[r²SCAN+rVV10] PtS2 [Fd-3m]: highest hole effective mass in any crystal direction = 2.03 m_0, splitting between the top two valence bands at the VBM = 0.49 eV, minimum energy spacing between the highest and second-highest valence bands near the band edge = 0.00 eV, energy separation between the VBM and the opposite-spin valence band edge = 0.00 eV
[DFT-PBEsol] BiHg5Li3 [P-62m], (21-30) facet: γ_surf = 0.55 J/m^2
[Boltzmann transport at a constant relaxation time (r²SCAN's bands fitted to HSE06's, with spin-orbit coupling)] HgGeS [P2_1/m], temperature: 600, bands: hse06, doping: 20: n-type Seebeck coefficient S (CRTA, n = 10²⁰ cm⁻³, T = 600 K) = -123 μV/K, inertial (conductivity) effective mass at 600 K with 10²⁰ electrons/cm³ = 0.14 m_0, n-type Nv*K* at 600 K and a carrier density of 10²⁰ cm⁻³ = 7.7, n-type PF_max (600 K, τ = 10 fs) = 36.1 μW/(cm K²), n-type PF_max (best axis, 600 K, τ = 10 fs) = 71.7 μW/(cm K²), ratio of the maximum n-type power factor along the best axis to the worst-axis power factor at the same carrier concentration and 600 K = 5.7
[DFT-r2SCAN] Sn3CrZn8O2N10 [Pc]: volume per atom = 12.5 Å³ per atom
[DFT-PBEsol] Ca2Y [I4/mmm]: shear elastic modulus = 11 GPa, elastic modulus = 27 GPa
[DFT-r2SCAN] CaAlZr6N8 [R3m]: theoretical density = 6.19 g/cm3, E_hull (compound itself excluded from the hull) = 35 meV/atom, crystal binding energy relative to isolated atoms = 6.72 eV atom⁻¹, density of states at the Fermi level = 0.24 per eV per atom
[DFT-r2SCAN] Os5Zr4Sc [C2/m], (1 0 -1) facet: γ_surf = 2.85 J/m^2
[r²SCAN with independent particles and G0W0's gap, at long wavelengths] Zn2Ti3O8 [P-1], gap: G0W0, wavelength: 589, thickness: 500: zero-frequency IPA refractive index n(0) = 2.16, static birefringence Δn (IPA) = 0.203
[r²SCAN, at 300 K with vibrations] CoFeB2 [I-4m2]: vibrationally corrected r²SCAN volume at room temperature = 7.94 Å³ per atom
[an index that was given by hand] half-Heusler AlLiSi, gap: HSE06, wavelength: 365, period: 100, width: 30, height: 150 (remark: with an index that was given by hand): wire-grid polarizer extinction ratio at 365 nm = 47.4 dB, optical transmission through the wire-grid polarizer (WGP) at 365 nm = 59 %, real part of the film's complex refractive index at 365 nm = 4.16, imaginary part of the film's refractive index at 365 nm = 3.50
[r²SCAN+U] FeO [C2/c]: theoretical electronic band gap = 1.79 eV
[DFT-r2SCAN] Al2Hg5Te8 [I-4m2]: net magnetization = 0.00 μB per atom
[DFT-r2SCAN] SnMgAg2O4 [C2/m]: shear elastic modulus = 39 GPa, elastic modulus = 107 GPa
[r²SCAN+U] TiPt2O6 [Pnnm]: theoretical density = 9.23 g/cm3, E_hull (compound itself excluded from the hull) = 11 meV/atom
[DFT-r2SCAN] CoPtP3S [P21], no spin: E_form = -0.63 eV atom⁻¹
[DFT-HSE06] NiMg2O3 [P-3m1]: theoretical smallest direct gap = 5.36 eV